First-principles data

| formula | symmetry | method | elastic constant C44 [GPa] | elastic constant C55 [GPa] | elastic constant C66 [GPa] | elastic constant C15 [GPa] | elastic constant C25 [GPa] | elastic constant C35 [GPa] |
|---|---|---|---|---|---|---|---|---|
| CaGaF5 | C2/c | r²SCAN | 40.8 | 61.1 | 20.2 | 58.9 | -20.1 | -22.6 |